DFT results

Formula  Space group  Method  Result
C10H9F2N3O  P-1  r2SCAN+rVV10  energy above hull 288 meV/atom; cohesive energy 4.97 eV/atom; density 1.59 g/cm³
PtPd3Ca2  R-3m  r²SCAN  energy of formation -0.80 eV per atom